First-principles data

[DFT-r2SCAN] a-InGaZnO4 model prepared by cooling at 270 K/ps, O atom (bonded to 1 In, 1 Ga and 2 Zn; 3.72 Å from the defect) at interstitial H (charge -1; as a hydroxyl; nearest metals Ga at 2.5 Å, Ga at 2.6 Å, Zn at 2.6 Å, In at 2.7 Å and Ga at 2.8 Å) (remark: not checked against measurements; a learned potential made the glass; it may ionize in a larger cell; metals trap two of the electrons, and in HSE06 such forms are almost never as stable as charge +1; includes a lasting rearrangement of the glass; without the cell's charged background, about 0.2 eV higher per unit of positive charge; with the core hole its sign may differ): initial-state O 1s core-level binding energy shift relative to the O average in the defect-free film = 0.36 eV, change in the atom's initial-state O 1s binding energy on introducing the defect = -0.20 eV